DFT results

According to rVV10, MgSnGe₂O₆ in R3 has a ΔHf of -1.83 eV/atom.

According to DFT-PBEsol, Ga₄BNP₄ in Cm has a frequency of the lowest Γ-point optical mode (negative values denote imaginary frequencies) of 82.84 1/cm.

At the rVV10 level, the point defect Nb_W (site 1 of 3) in TaW₃S₅Se₃ in P3m1 (substitution level 1/9) shows a substitution energy of -1.13 eV.

According to r2SCAN+D3(BJ), Sn3Se2S4 in Cm has a direction-averaged hole mass mh (harmonic mean) of 0.650 m_0 and a mixing energy relative to SnS₂ and SnSe₂ in the R3̄m structure of 7.940 meV/atom.

According to HSE06+D3(BJ), a freestanding sheet of TaSn₂Se₆ in C2/m (1-layer) has a work function of 5.32 eV.

According to HSEsol, HfPt₄S₂Se₈ in Cm has a calculated Eg^dir of 0.610 eV.

At the DFT-PBEsol level, Ba₂Ag₂S₂Se in C2/m shows an atomic volume of 27.2 Å3/atom.

At the DFT-PBEsol level, Cu₂HgSnS₂Te₂ in C2 (remark: doubtful: the average over energy may be far from the value at the Fermi level itself, and can even change the other way) shows a mean density of states in a window of roughly ±0.4 eV centred on EF of 0.142 states/eV per atom.

According to DFT-PBEsol, the point defect Sn_As in RuAsP in P2/m (substitution level 1/8) has a substitution energy of 1.64 eV.

At the DFT (LDA) level, the La₄Zn₂O(001) surface in I4/mmm (t_film = 7.3 Å) shows a mean density of states in a window of roughly ±0.2 eV centred on EF of 0.885 states/eV per atom.

At the PET-OMat-S+D3(BJ) (machine-learned potential) level, Mg₂Cd₃Se₂Te₃ in I4̄m2 shows a K0 of 42 GPa.

According to DFT-PBEsol, the point defect Pb_Sn in RaB₂SnO₆ in R3̄ (substitution level 1/7) (remark: doubtful: the cell isn't fully relaxed) has a substitution energy of 2.75 eV.

At the MEAM (force field) level, FeMn₂CoNi₈ in P3̄1m shows an elastic modulus C44 of 68.42 GPa, a maximum zone-centre vibrational frequency of the computational cell of 285.2 1/cm, an isotropic Poisson ratio (VRH) of 0.308, a longitudinal sound speed in the polycrystalline material of 5.765 km s⁻¹, an isotropic aggregate VS of 3.034 km s⁻¹ and a Debye temperature ΘD from the average sound velocity of 450.4 K.

According to hybrid DFT (HSE06), a thin film exposing the (101) face of Sc₃Ru₂Pt (approx. thickness: 12 Å, orientation: {310} (parent cubic basis), substitution: Fe for outermost Ru) has a mean density of states in a window of roughly ±0.2 eV centred on EF of 0.345 states/eV per atom, an electron spin polarization in an energy window around EF of 4.65 % and a largest local spin magnetic moment μ_spin of 3.303 Bohr magnetons.

According to DFT (LDA), RbKMgH₄ in I4mm (remark: doubtful) has a direction-averaged hole mass mh (harmonic mean) of 1.341 m_0.

According to DFT-PBEsol, the point defect Fe_Ni in Cu3Au-type Ni₃Sn (substitution level 1/24) has a mean density of states in a window of roughly ±0.4 eV centred on EF of 0.745 states/eV per atom, an electron spin polarization in an energy window around EF of -16.89 %, a total magnetic moment per cell of 3.199 Bohr magnetons and a largest local spin magnetic moment μ_spin of 2.403 Bohr magnetons.

At the DFT (r2SCAN) level, the (010) surface of Au2Sn2Sb in Cmc21 (18.8 Å film) shows a surface energy γ of 0.51 J m-2.

At the r2SCAN+SOC level, Y substituting for Pd in MoSi2-type Ti2Pd in I4/mmm (1 in 9) (remark: doubtful: it includes the strain energy of another functional's geometry) shows a substitution energy of 3.17 eV.

At the WC level, the AlVO₄(110) surface in Cmcm (t_film = 9.1 Å) shows an ionization potential of 7.79 eV.

At the r2SCAN+SOC level, the neutral point defect V_C (next to 1 Ta, 2 W and 3 Zr) in Zr₂TaWC₄ in P2/m (32-atom simulation cell) shows a mean density of states in a window of roughly ±0.4 eV centred on EF of 0.256 states/eV per atom.

According to vdW-DF2, Sr₂Pb₄I₅Br₇ in Pm (remark: doubtful: it includes the strain energy of another functional's geometry) has a mixing energy relative to SrPb₂Br₆ and SrPb₂I₆ in the R3̄m structure of 7.625 meV/atom.

According to DFT (r2SCAN), the neutral point defect V_Se (5-fold site) in RbKSe₅ in Cm (supercell size: 28 atoms, reference: pure elements) has an energy of formation of 0.43 eV.

According to DFT (r2SCAN), the SrCu₂As₂(100) surface in P4/nmm (t_film = 10.6 Å) has a work function of 3.93 eV.

At the optB86b-vdW+U+SOC level, V substituting for Hf in HfO2 in P42/nmc (25% V) shows a total magnetic moment per cell of 1 Bohr magnetons, a largest local spin magnetic moment μ_spin of 0.966 Bohr magnetons and a magnitude of the largest atomic orbital magnetic moment of 0.002 Bohr magnetons.

According to HSE06+D3, a freestanding sheet of Bi₂Sb₄S₃Te₆ in Cm (N = 2 layers) has an average nearest-neighbor distance ⟨dNN⟩ of 2.856 Å, a thickness excluding van der Waals radii of 17.67 Å and an average layer spacing d_avg of 10.21 Å.

At the DFT (r2SCAN) level, the (001) surface of Ti3MoRh in Cmcm (8.8 Å film) shows a surface energy γ of 2.24 J m-2.

At the hybrid DFT (HSE06) level, Ge substituting for Si (site 1 of 3) in HP2-SiS2 in P21/c (1 in 12) shows a calculated widest band gap in the vicinity of the Fermi level of 3.735 eV and a calculated gap between the highest occupied and lowest unoccupied levels of 3.735 eV.

According to r2SCAN+SOC, the ThSi2-type YSi₂(110) surface in I4₁/amd (t_film = 8.3 Å) has a work function of 3.85 eV. In experiments on YSi2 (phase not stated), the work function is 3.48 eV (thermionic emission).

According to PET-OMAD-S (machine-learned potential), WRh in P4/mmm has a frequency of the lowest Γ-point optical mode (negative values denote imaginary frequencies) of 136.4 1/cm.

At the DFT (LDA) level, a neutral Au interstitial in Ca2Pt3AuGe4 in P-4m2 (30-atom cell, from the pure elements) (remark: doubtful: it includes the strain energy of another functional's geometry) shows an energy of formation of 1.35 eV.

At the DFT (r2SCAN) level, the point defect Na_La in LaCuO₃ in R3̄c (substitution level 1/8) shows a mean density of states in a window of roughly ±0.4 eV centred on EF of 0.245 states/eV per atom.

According to DFT-PBEsol, the neutral point defect Cᵢ in La₂H₅ in I4₁/amd (28-atom simulation cell) has a mean density of states in a window of roughly ±0.4 eV centred on EF of 0.062 states/eV per atom.